monoclinic As1 La3 S3 [P2_1/m, monoclinic], -0.8% axial strain in the [001] direction by HSE => longest La bond length in the first coordination shell 3.153 Å, mean strain normal to the load axis 0.220 %
double perovskite LiLa2NbO6, ε_biax = +2.4% in the (001) plane by HSE => longest La bond length in the first coordination shell 2.760 Å, strain along the (001) plane normal -2.225 %